Simulation summary

Within rigid-ion Morse (force field), SnGeO4 [Cmmm] is found to have a cell volume per atom of 10.6 Å^3/atom. Within PBE, neutral Ti on the Sr site (20-fold site) in NaSr2LaTi4O12 [P-42m] (40-atom host supercell) is found to have an average nearest-neighbor outward relaxation at the defect site of -0.067 Å and a maximum change in position of a host atom of 0.657 Å. Within PBEsol, Nb substituting for Ti (6-fold site) in NaBiTi2O6 [R3] (25% Nb-doped) is found to have a cell length a of 5.491 Å, a lattice parameter c of 13.52 Å, an average distance from the dopant site to its 6 nearest neighbors of 1.994 Å and a relative change in mean atomic volume of 1.251 %. the ordered Ge0.875Si0.125 (001) surface [C2/m] (8.0 Å layer with hydrogen surface passivation) was studied in PBE, where its electron affinity equals 3.09 eV.